{"formula": "trigonal In₄TeSe₂S", "sg": "P3m1, #156", "xc": "r2SCAN+D3(BJ)", "enthalpy of formation [eV/atom]": -0.61}